At the r2SCAN level, KBeB3O6 [C2221] shows a net spin moment of 0.00 μB per atom.

According to r2SCAN, Nb20Co3Pt6Al [P2/m] (remark: the magnetic order is undecided) has a net spin moment of 0.00 μB per atom.

According to r2SCAN, rock-salt CrN has a net spin moment of 0.00 μB per atom.

At the r2SCAN level, Co4Ge5 [P-4c2] shows a net spin moment of 0.00 μB per atom.

At the r2SCAN+U level, Ti3Nb2O10 [P4_2/mnm] shows a net spin moment of 0.00 μB per atom.

At the r2SCANh level, Ti5Sn17O38(AsO6)(AsO4) [C2] shows a net spin moment of 0.00 μB per atom.

At the r2SCAN+rVV10 level, HgCd2Se2S [Cmc2_1] shows a net spin moment of 0.00 μB per atom.

According to r2SCAN+U, LaFeGe2O7 [P3221] has a net spin moment of 0.00 μB per atom.

According to r2SCAN, Pa2CuAu3 [Imm2] has a net spin moment of 0.00 μB per atom.

According to r2SCAN, Fe3PtB [Pm-3m] has a net spin moment of 1.71 μB per atom.

At the r2SCAN+rVV10 level, BaBe2As2 [I4/mcm] shows a net spin moment of 0.00 μB per atom.

At the r2SCAN level, Ba2Sc8Pd7Sb8S2 [P-4m2] shows a net spin moment of 0.00 μB per atom.

At the HSE06+D3 level, In2(NH2)S2F [C2/m] shows a net spin moment of 0.00 μB per atom.

According to r2SCAN, Sr4OsN4 [P-1] has a net spin moment of 0.00 μB per atom.

At the r2SCAN+rVV10 level, SnSi7 [I-42m] shows a net spin moment of 0.00 μB per atom.

According to r2SCAN+rVV10, Rh4Zr3Te4 [P-43m] has a net spin moment of 0.00 μB per atom.